Computed values

Crystal; Symmetry; Theory; Result
Cs3MgBr5; I4/mcm; DFT-r2SCAN; energy of formation -2.0 eV per atom
PbTeF₆; #43; DFT-HSE06; "computed least direct gap 6.42 eV; computed band gap with spin-orbit coupling 6.00 eV"
BaPdAs₂; #51; r2SCAN+rVV10; "density 6.06 g/cm³; energy above competing phases 72 meV/atom; cohesive energy 4.07 eV/atom; states at Fermi level 0.02 per eV per atom"
BaMg2CoH8; Pmmm; r2SCAN+rVV10; "density 3.30 g/cm³; cohesive energy 2.84 eV/atom; states at Fermi level 0.146 per eV per atom"